## defect complex of an aluminum vacancy and an added hydrogen atom near the a-Al₂O₃/a-InGaZnO₄ heterointerface, 1.8 Å into the amorphous Al2O3 from interface 1
r²SCAN results
remark: one site in one model; includes a wider rearrangement of the stack; not checked against measurements
detachment energy of hydrogen as a free atom, with the charge state staying at -2: 5.59 eV
H binding energy with EF at midgap of a-InGaZnO₄ (free-atom reference, positive = bound): 4.74 eV
dissociation energy for release of a free H atom, EF = E_CBM of a-InGaZnO₄: 3.98 eV

## a-InGaO (In:Ga = 1:2), O atom (bonded to 2 In and 1 Ga; 3.88 Å from the defect) at an O vacancy holding one H (charge -1; as H on metal; the missing O was bonded to 3 Ga; nearest metals Ga at 1.6 Å, In at 2.2 Å, Ga at 2.3 Å, Ga at 2.9 Å and Ga at 3.4 Å)
r²SCAN results
remark: such values missed their lab check; a learned potential made the glass; metals trap two of the electrons, and in HSE06 such forms are almost never as stable as charge +1
oxygen-17 quadrupolar coupling C_Q: 5.95 MHz
quadrupolar asymmetry parameter ηQ: 0.17

## diamond cubic silicon in Fd3̄m, S_Si–Niᵢ center, charge +1, spin 1/2, about C1 symmetry, nucleus: S with 1 Ni at 2.22 Å and 3 Si at 2.29 to 2.49 Å, part of the defect, 2.22 Å from the atom with the most spin
HSE results
³³S quadrupolar coupling constant CQ: 20.0 MHz
electric field gradient asymmetry parameter: 0.07
Voronoi spin population of the atom: 0.062 electrons
PAW-sphere s spin population of the atom: 0.031 electrons
integrated p spin density inside the atomic PAW sphere: 0.017 electrons
d-orbital spin population in the atom's PAW sphere: 0.001 electrons

## a free-standing (101) film of 6 cation layers cut from tetragonal (P42/nmc) HfO2, indexed on a 3.6 × 3.6 × 5.2 Å cell, with 2 H2O taken up on each face, doped with 2 La for Hf and 1 O vacancy per 45 Å² cell, dopants in the outermost cation layer at the face with the lower vacuum level before doping
PBEsol on r2SCAN+rVV10 geometries results
remark: not checked against measurements; includes the doped film's leaving its phase; includes a lasting rearrangement of the host; sensitive to the arrangement of H
doping-induced change in the work function difference between faces (initially higher vacuum-level face minus initially lower): 2.25 eV

## m-zirconium dioxide, substitutional vanadium on the Zr site, charge +2, spin 1/2, about C1 symmetry, nucleus: Zr with 7 O at 2.01 to 2.32 Å, 2.15 Å from the atom with the most spin
r2SCAN on HSE06 geometries results
remark: hardly checked against measurements for such a metal; a lower, rearranged state exists; the isotropic part lacks core polarization; in a test radical the isotropic part was over 25% off the all-electron value
Zr-91 spin-dipolar hyperfine constant A_dip (A∥ = A_iso + 2A_dip): 0.50 MHz

## Si0.5Ge0.5(100)-(2×1), with one H on each dimer atom, In atom (in Cl3In; bonded to 3 Cl, and to Ge of the surface) of reacted InCl3 (inserted into a surface Ge-Si bond), coverage 0.82 per nm²
HSE06 ΔSCF on r2SCAN+rVV10 geometries results
remark: not checked against measurements; one random arrangement of the alloy; other products may be lower
In 3d5/2 binding energy shift relative to In bonded to 3 Cl in gas-phase InCl₃: -3.72 eV

## InGaAs₂, Ga recoil, CuAu-ordered zinc blende structure, bonded to 4 As, 144-atom cell at 0 K, kicked about 3° off [100], 51° from pointing at a bonded neighbour, on a line that passes 1.9 Å from the As atom 4.5 Å ahead, one trajectory after a recoil of 17.2 eV
r2SCAN molecular dynamics results
primary knock-on atom (PKA) kinetic energy Ek at a simulation time of 6.22 fs: 16.46 eV
primary knock-on atom (PKA) kinetic energy Ek at a simulation time of 7.89 fs: 16.05 eV
primary knock-on atom (PKA) kinetic energy Ek at a simulation time of 11.29 fs: 15.07 eV
primary knock-on atom (PKA) kinetic energy Ek at a simulation time of 18.45 fs: 13.11 eV
primary knock-on atom (PKA) kinetic energy Ek at a simulation time of 26.06 fs: 12.05 eV
primary knock-on atom (PKA) kinetic energy Ek at a simulation time of 39.85 fs: 11.47 eV

## reaction Rh(EtCp)(cod)* → Rh(cod)* + (EtCp)* on Rh(111) precovered with 5.7 NH per nm², 1.57 nm² cell, cod: 1,5-cyclooctadiene
harmonic transition-state theory on optB88-vdW//rev-vdW-DF2 results
remark: the same calculation in rev-vdW-DF2 missed its lab check on clean surfaces' barriers; any barrier to entering the layer is left out; the saddle is mainly another motion than the bond's breaking; may be too fast, as any rise to the separated fragments isn't counted
common logarithm of the reaction probability per surface collision from the gas phase at 300 °C, layer blocking not included: -5.2

## Mo3Si in Pm-3n, dissolved Be, rich limits set by the pure elements or spontaneous vacancies, ignoring other compounds
r²SCAN results
remark: not checked against measurements
activation energy for interstitial diffusion at equilibrium under Mo-rich conditions, referenced to the most stable site: 5.06 eV
activation energy for interstitial diffusion at equilibrium under Si-rich conditions, referenced to the most stable site: 3.74 eV

## a-InGaZnO (In:Ga:Zn = 3:1:1), O atom (neighbours Ga at 1.87 Å (which has 4 O), In at 2.18 Å (5 O), In at 2.26 Å (3 O), In at 2.34 Å (6 O); 2.45 Å from the defect) at an O vacancy (charge 0; the missing O was bonded to 2 In and 1 Ga; nearest metals In at 1.4 Å, Ga at 1.8 Å, In at 2.9 Å, In at 3.3 Å and Zn at 3.5 Å), 1 eV broadening, energy scale calibrated to ZnO's measured peak
LAK with a full core hole on r2SCAN geometries results
remark: such values missed their lab check; a learned potential made the glass; includes a lasting rearrangement of the glass
E_onset (O K-edge, σ = 0.25 Mb): 531.50 eV
O K-edge XAS centroid (528–548 eV): 538.60 eV
X-ray absorption peak energy Ep (O K edge, 1st of 5 peaks): 533.6 eV
position of the 2nd of 5 oxygen K-edge absorption peaks: 536.9 eV
O K-edge photoabsorption peak location (no. 3 of 5): 539.0 eV
O K-edge XAS peak position (4th of 5 peaks): 542.7 eV

## tetragonal STO in I4/mcm, Na_Sr–Sc_Ti center, charge -1, spin 1/2, about C1 symmetry, nucleus: Ti with 6 O at 1.86 to 2.07 Å, 2.05 Å from the atom with the most spin
DD-PBE0 on HSE06 geometries results
remark: this charge is never the stable one; some of the distortion may be the host's own
⁴⁷Ti Fermi contact term a_iso: 3.23 MHz
⁴⁷Ti anisotropic hyperfine coupling b (A∥ = a + 2b): -0.18 MHz
e²qQ/h of ⁴⁷Ti: -28.9 MHz
Voronoi spin population of the atom: -0.028 electrons

## solid Os(CO)4Cl2, molecular crystal, space group C2/c, 2 formula units per primitive cell
rev-vdW-DF2 results
d_avg(Os–Cl): 2.442 angstrom
d_avg(Os–C): 1.952 angstrom
intermolecular d_min(O···O): 2.79 angstrom
shortest non-bonded O...C distance between molecules: 3.07 angstrom
shortest non-bonded Cl...C distance between molecules: 3.51 angstrom
shortest non-bonded Os...Cl distance between molecules: 4.33 angstrom

## o-hafnia in Pca2₁, Al_Hf–Sc_Hf center, charge -1, spin 1/2, about C1 symmetry, nucleus: Hf with 7 O at 2.03 to 2.29 Å, 2.29 Å from the atom with the most spin
r2SCAN on HSE06 geometries results
remark: this charge is never the stable one; the electron may be partly the host's own; the isotropic part lacks core polarization
isotropic hyperfine coupling constant of ¹⁷⁷Hf: -9.24 MHz
¹⁷⁷Hf dipolar HFC A_dip (A∥ = A_iso + 2A_dip): -0.22 MHz

## bare (110)-oriented tantalum surface, ordered monolayer of the alcohol C10H5F17O (R-OH → RO* + ½ H2, R = 1H,1H,2H,2H-perfluorodecyl), 3.72 molecules per nm², 2 per cell
r2SCAN+rVV10 on rev-vdW-DF2 geometries results
remark: not checked against measurements
energy of reaction per attached molecule starting from the unfunctionalised substrate and the gas (negative if downhill): -3.25 eV
Φ_bare: 5.01 eV

## amorphous SiO₂ bearing 2.1 trimethylsiloxy (OSiMe3) groups and 2.1 OH per nm², surface C atom (bonded to 3 H, and to C of the adsorbate; 1.2 Å above the adsorbate-free surface's top heavy atom) beside reacted benzaldehyde (turned into C8H9O (with CH3 from the slab, on Si)), coverage 0.69 per nm²
HSE06 ΔSCF on r2SCAN+rVV10 geometries results
remark: its lab check passed, but had no case like this; one small patch, and a learned potential made the glass; the surface is metastable, as it has a lower form; other products may be lower
C 1s binding energy (referenced to the vacuum level of the adsorbate-free surface, calibrated to one measured line): 289.78 eV

## In_Hf near the a-HfO₂/a-InGaZn₄O₇ interface, 1.1 Å into the amorphous HfO2 from interface 2, at a site bonded to 6 O
r²SCAN results
remark: one site in one model; a metastable level in HSE06; involves a charge at which the stack's own anions bond to each other; the same calculation in HSE06 missed its lab check
ε(+1/0) − E_VBM, a-InGaZn₄O₇: 0.55 eV

## ZB gallium(III) arsenide, Zn_Ga–Liᵢ center, charge 0, C2v symmetry
r²SCAN results
average distance between the defect Li and its 4 neighbouring As atoms in a supercell of 64 lattice sites sampled at a single k-point: 2.496 angstrom
total spin magnetic moment: 0 Bohr magnetons

## ligand redistribution GaH₂F(g) + BH₃(g) → GaH₃(g) + BH₂F(g)
collision theory for hard spheres 5 Å across results
remark: not checked against measurements; no saddle was found, and the real rate may be far lower
log10 rate constant (upper bound, cm3 molecule-1 s-1, 100 °C, high-P limit): -9.2
log10 rate constant (upper bound, cm3 molecule-1 s-1, 200 °C, high-P limit): -9.1
log10 rate constant (upper bound, cm3 molecule-1 s-1, 300 °C, high-P limit): -9.1
log10 rate constant (upper bound, cm3 molecule-1 s-1, 400 °C, high-P limit): -9.1

## Al(Me-amd)(C₂H₅)₂* → Al(Me-amd)(C₂H₅)* + C₂H₅* on the Al/Ru-terminated RuAl(110) surface, Me-amd: N,N'-dimethylacetamidinate
harmonic transition-state theory on r2SCAN+rVV10//rev-vdW-DF2 results
remark: the same calculation in rev-vdW-DF2 missed its lab check on barriers; the slab's lower magnetic state isn't used
base-10 logarithm of the forward reaction rate constant in s⁻¹ at 200 °C: 7.9
base-10 logarithm of the forward reaction rate constant in s⁻¹ at 300 °C: 8.7
base-10 logarithm of the forward reaction rate constant in s⁻¹ at 400 °C: 9.3
log10(k_rev/s⁻¹) at 300 °C, per site at unit coverages: 3.2
log10 of the reactive sticking probability at 300 °C: 0.0

## TiN(111), with a full layer of NH in the places of the next N, etch step *NH + HF(g) → F (on 1 Ti) + *NH-H (HF splitting its H-F bond), 0.93 nm² cell
RPBE//r2SCAN+rVV10 results
remark: not checked against measurements; a lower path may exist; a surface atom is also pulled from its site
Ea from the adsorbed state: 0.89 eV
transition state energy with respect to the separated reactants: 0.74 eV
Ea,rev: 1.10 eV

## clean Ge(100)-p(2×2) buckled-dimer surface after addition of 6.3 Br atoms per nm², recoil ejection of Br from the surface, kick along the outward normal to the Br atom, which has 1 Br-Ge bond to the surface and is outermost, 1.28 nm² cell at 0 K
r2SCAN molecular dynamics results
remark: this method missed its lab check on differences between elements' cohesive energies
critical recoil energy: 3.75 eV
ratio of the threshold recoil energy Tth to the fixed-atom removal energy E_rem: 1.19

## O_i near the m-HfO₂(001)/a-SiO₂ interface, 0.3 Å into the monoclinic HfO2 from interface 2, bonded to 2 O at charge +2, bonded to 2 Hf + 1 Si at charge -2
r²SCAN results
remark: one site in one model; the defect moves or rebonds away from this site; its depth differs with its charge; the same calculation in HSE06 missed its lab check
effective correlation energy U for defect charge q = +1: 1.32 eV
effective correlation energy U for defect charge q = 0: 0.73 eV

## a-HfO₂-coated a-InGa₃Zn₂O₈, O atom (bonded to 1 N at 1.49 Å, 1 Ga at 1.91 Å and 1 Zn at 2.19 Å; bonded to the added N; 6.0 Å into the amorphous InGa3Zn2O8 from the other interface) at an O vacancy with added N (charge +1; 6.7 Å into the amorphous InGa3Zn2O8 from the interface) in a stack
r2SCAN ΔSCF on HSE06 geometries results
remark: atoms' shifts narrowly missed their lab check; one small model of the interface; includes a wider rearrangement of the stack
defect-induced shift in the O 1s binding energy of the same atom: 2.03 eV

## transition state for formation of MoO₂(SiCl₃)Br and SiBrCl₃ from MoO₂Br₂ and Si₂Cl₆ by homogeneous vapor-phase silylation, singlet path
ωB97X-D3(BJ) results
length of the developing silicon–bromine bond: 2.50 angstrom
MBO of the forming Si–Br bond: 0.62